First-principles data

TiSiO4 [Cmmm] by RPBE → volume per atom 9.6 Å^3/atom